Within r²SCAN, Ho₅Ni₂Bi (I4/mcm, #140) is found to have a field gradient Vzz (Ni) of -2.83 ×10²¹ V/m², a field gradient's asymmetry (Ni) of 0.97, a quadrupole coupling size (Ni) of 11.1 MHz, a highest NQR line (Ni) of 6.33 MHz, a field gradient Vzz (Bi) of 1.68 ×10²¹ V/m² and a field gradient's asymmetry (Bi) of 0.00.

Fe2Pd3Au3 (Pmmm) was studied in r²SCAN, where its field gradient Vzz (Fe) equals 9.85 ×10²¹ V/m² and its field gradient's asymmetry (Fe) equals 0.18.

Y₂ZnGe (P2₁/m, #11) was studied in r²SCAN, where its field gradient Vzz (Zn) equals 2.49 ×10²¹ V/m², its field gradient's asymmetry (Zn) equals 0.55, its quadrupole coupling size (Zn) equals 7.33 MHz, its highest NQR line (Zn) equals 2.09 MHz, its field gradient Vzz (Ge) equals -1.92 ×10²¹ V/m² and its field gradient's asymmetry (Ge) equals 0.14.

Y₂Co₂B₂C (C2/m, #12) was studied in r²SCAN, where its field gradient Vzz (Y) equals 4.61 ×10²¹ V/m², its field gradient's asymmetry (Y) equals 0.35, its field gradient Vzz (Co) equals -1.83 ×10²¹ V/m², its field gradient's asymmetry (Co) equals 0.17, its quadrupole coupling size (Co) equals 18.6 MHz and its highest NQR line (Co) equals 3.98 MHz.

K₂Mg₃GeAs₄ (C222, #21) was studied in r2SCAN+rVV10, where its field gradient Vzz (K) equals 0.78 ×10²¹ V/m², its field gradient's asymmetry (K) equals 0.84, its quadrupole coupling size (K) equals 1.14 MHz, its highest NQR line (K) equals 0.635 MHz, its field gradient Vzz (Ge) equals 0.90 ×10²¹ V/m² and its field gradient's asymmetry (Ge) equals 0.03.

Within r²SCAN, BiScO₃ (C2/m, #12) is found to have a field gradient Vzz (Bi) of -53.3 ×10²¹ V/m², a field gradient's asymmetry (Bi) of 0.02, a quadrupole coupling size (Bi) of 544 MHz, a highest NQR line (Bi) of 90.6 MHz, a field gradient Vzz (Sc) of -2.39 ×10²¹ V/m² and a field gradient's asymmetry (Sc) of 0.64.

Within r2SCAN+rVV10, LaCuTe2 (P2/m) is found to have a field gradient Vzz (Cu) of 1.40 ×10²¹ V/m², a field gradient's asymmetry (Cu) of 0.22, a quadrupole coupling size (Cu) of 7.46 MHz and a highest NQR line (Cu) of 3.76 MHz.

Within r2SCAN+rVV10, Hg₂Se₂Br (P1̄, #2) is found to have a field gradient Vzz (Br) of 10.2 ×10²¹ V/m², a field gradient's asymmetry (Br) of 0.75, a quadrupole coupling size (Br) of 76.3 MHz and a highest NQR line (Br) of 41.6 MHz.

BaCaAgZn (Amm2, #38) was studied in r²SCAN, where its field gradient Vzz (Ba) equals -1.75 ×10²¹ V/m², its field gradient's asymmetry (Ba) equals 0.47, its quadrupole coupling size (Ba) equals 9.98 MHz, its highest NQR line (Ba) equals 5.17 MHz, its field gradient Vzz (Ca) equals 1.37 ×10²¹ V/m² and its field gradient's asymmetry (Ca) equals 0.72.

CaRuIrB₂ (I4̄m2, #119) was studied in r²SCAN, where its field gradient Vzz (Ca) equals -4.04 ×10²¹ V/m², its field gradient's asymmetry (Ca) equals 0.00, its quadrupole coupling size (Ca) equals 3.98 MHz, its highest NQR line (Ca) equals 0.854 MHz, its field gradient Vzz (Ru) equals 13.6 ×10²¹ V/m² and its field gradient's asymmetry (Ru) equals 0.00.

Within r²SCAN, Li₃Hg₂SbO₆ (C2/m, #12) is found to have a field gradient Vzz (Sb) of 3.32 ×10²¹ V/m², a field gradient's asymmetry (Sb) of 0.44, a quadrupole coupling size (Sb) of 43.6 MHz and a highest NQR line (Sb) of 12.6 MHz.

Within r²SCAN, Rb2TeOF4 (Cmcm) is found to have a field gradient Vzz (F) of 8.93 ×10²¹ V/m² and a field gradient's asymmetry (F) of 0.33.

Within r²SCAN, ErCuP₂ (Pnma, #62) is found to have a field gradient Vzz (Cu) of 0.64 ×10²¹ V/m², a field gradient's asymmetry (Cu) of 0.08, a quadrupole coupling size (Cu) of 3.41 MHz and a highest NQR line (Cu) of 1.71 MHz.

Within r2SCAN+rVV10, Ag₃TaTe₂Se₂ (Cmm2, #35) is found to have a field gradient Vzz (Ta) of 4.95 ×10²¹ V/m², a field gradient's asymmetry (Ta) of 0.64, a quadrupole coupling size (Ta) of 379 MHz, a highest NQR line (Ta) of 77.7 MHz, a field gradient Vzz (Te) of -2.19 ×10²¹ V/m² and a field gradient's asymmetry (Te) of 0.35.

Within r²SCAN, Sc₂Ti₃Ga₄ (P2₁/c, #14) is found to have a field gradient Vzz (Sc) of -1.04 ×10²¹ V/m², a field gradient's asymmetry (Sc) of 1, a quadrupole coupling size (Sc) of 5.55 MHz and a highest NQR line (Sc) of 1.06 MHz.

Within r²SCAN, Ti₂CrPt₂CuAl₂ (P4̄m2, #115) is found to have a field gradient Vzz (Ti) of -1.70 ×10²¹ V/m², a field gradient's asymmetry (Ti) of 0.89, a quadrupole coupling size (Ti) of 10.2 MHz, a highest NQR line (Ti) of 2.00 MHz, a field gradient Vzz (Cr) of -1.33 ×10²¹ V/m² and a field gradient's asymmetry (Cr) of 0.00.

Within r²SCAN, MgZrZn6 (Amm2) is found to have a field gradient Vzz (Mg) of 1.11 ×10²¹ V/m², a field gradient's asymmetry (Mg) of 0.23, a quadrupole coupling size (Mg) of 5.36 MHz, a highest NQR line (Mg) of 1.59 MHz, a field gradient Vzz (Zr) of 2.63 ×10²¹ V/m² and a field gradient's asymmetry (Zr) of 0.56.

MoNi₂Au (P4/mmm, #123) was studied in r²SCAN, where its field gradient Vzz (Mo) equals 1.94 ×10²¹ V/m², its field gradient's asymmetry (Mo) equals 0.00, its quadrupole coupling size (Mo) equals 1.03 MHz, its highest NQR line (Mo) equals 0.310 MHz, its field gradient Vzz (Ni) equals -0.37 ×10²¹ V/m² and its field gradient's asymmetry (Ni) equals 0.00.

Mg₆Ir₂Pd (P3̄m1, #164) was studied in r²SCAN, where its field gradient Vzz (Pd) equals 1.57 ×10²¹ V/m², its field gradient's asymmetry (Pd) equals 0.00, its quadrupole coupling size (Pd) equals 25.0 MHz and its highest NQR line (Pd) equals 7.51 MHz.

Within r2SCAN+U, Ba₂YFe₃O₈ (P4/mmm, #123) is found to have a field gradient Vzz (Ba) of 6.19 ×10²¹ V/m², a field gradient's asymmetry (Ba) of 0.00, a quadrupole coupling size (Ba) of 35.3 MHz, a highest NQR line (Ba) of 17.7 MHz, a field gradient Vzz (Y) of -0.102 ×10²¹ V/m² and a field gradient's asymmetry (Y) of 0.00.

Zr2PtZn (P4/mmm) was studied in r²SCAN, where its field gradient Vzz (Zr) equals -0.52 ×10²¹ V/m², its field gradient's asymmetry (Zr) equals 0.00, its quadrupole coupling size (Zr) equals 2.20 MHz, its highest NQR line (Zr) equals 0.661 MHz, its field gradient Vzz (Zn) equals 2.00 ×10²¹ V/m² and its field gradient's asymmetry (Zn) equals 0.00.

Within r2SCAN+U, Co₂(OH)₃Cl (C2/m, #12) is found to have a field gradient Vzz (Cl) of 2.01 ×10²¹ V/m², a field gradient's asymmetry (Cl) of 0.01, a quadrupole coupling size (Cl) of 3.96 MHz and a highest NQR line (Cl) of 1.98 MHz.

Within r2SCAN+rVV10, (NH4)2SnCl6 (Fm-3m) is found to have a field gradient Vzz (Cl) of 15.5 ×10²¹ V/m², a field gradient's asymmetry (Cl) of 0.00, a quadrupole coupling size (Cl) of 30.7 MHz and a highest NQR line (Cl) of 15.4 MHz.

LiYSiO4 (Pnma) was studied in r²SCAN, where its field gradient Vzz (Li) equals -0.062 ×10²¹ V/m², its field gradient's asymmetry (Li) equals 0.42, its quadrupole coupling size (Li) equals 0.060 MHz, its highest NQR line (Li) equals 0.031 MHz, its field gradient Vzz (Y) equals 8.29 ×10²¹ V/m² and its field gradient's asymmetry (Y) equals 0.19.